{"formula": "AcIrF7", "sg": "P21", "xc": "r2SCAN", "electrons per atom (filled shells, Ac 6d)": 0.8, "band centre from the valence band top (filled shells, Ac 6d) [eV]": -4.66, "electrons per atom (filled shells, Ac 5f)": 0.4, "band centre from the valence band top (filled shells, Ac 5f) [eV]": -4.10, "electrons per atom (filled shells, Ir 5d)": 6.4, "band centre from the valence band top (filled shells, Ir 5d) [eV]": -3.18}